{"compound": "hydroxylated (0001) slab of hexagonal La2O3 (OH coverage: 10.0 nm⁻²)", "system": "surface O atom (bonded to H and 2 La; accepting an H bond from O; 0.2 Å above the adsorbate-free surface's top heavy atom) beside intact adsorbed MeOH, coverage 0.83 × 10¹⁴ cm⁻²", "method": "r2SCAN on r2SCAN+rVV10 geometries", "remark": "one of several forms of this termination; the surface is metastable, as it has a lower form; a bond of the surface opens", "Bader charge of O (ground state) [e]": -1.36}
{"compound": "m-zirconium(IV) oxide", "system": "La–Y defect pair (La(Zr)–Y(Zr)), q = 0", "method": "r2SCAN", "Bader charge of O (one atom 1.4 Å from the defect's centre) [e]": -0.74, "Bader charge of O (one atom 2.0 Å from the defect's centre) [e]": -1.34, "Bader charge of O (one atom 2.2 Å from the defect's centre) [e]": -1.34, "Bader charge of O (one atom 2.7 Å from the defect's centre, the lower in value of 2 sorts there) [e]": -1.34, "Bader charge of O (one atom 2.7 Å from the defect's centre, the higher in value of 2 sorts there) [e]": -0.77, "Bader charge of Zr (one atom 3.0 Å from the defect's centre) [e]": 2.65}
{"compound": "fluorinated (-111) surface of monoclinic HfO2 with 18.3 F atoms per nm²", "system": "O atom (bonded to 2 H, and to Hf of the surface; donating an H bond to F) of intact adsorbed H2O, coverage 0.76 × 10¹⁴ cm⁻²", "method": "r2SCAN on r2SCAN+rVV10 geometries", "remark": "the surface is metastable, as it has a lower form; a bond of the surface opens", "Bader charge of O (ground state) [e]": -1.37, "Bader charge of O (with the core hole, counting its charge) [e]": -0.96, "adsorbate's gain of Bader electrons with the core hole (which overstates the charge transfer)": 0.18}
{"compound": "low-cristobalite SiO2 (101) facet terminated by single silanols at 4.9/nm²", "system": "surface O atom (bonded to H and Si, and to Al of the adsorbate; donating an H bond to O; level with the adsorbate-free surface's top heavy atom) beside the adsorbed product of the step O-AlMeCl* + O3 → O-AlCl(CH2-OOOH)* (earlier: AlMe2Cl monomer binds at O-H and loses Me as CH4), coverage 0.61 × 10¹⁴ cm⁻²", "method": "r2SCAN on r2SCAN+rVV10 geometries", "remark": "the product may have lower forms", "Bader charge of O (ground state) [e]": -1.58, "Bader charge of O (with the core hole, counting its charge) [e]": -0.91}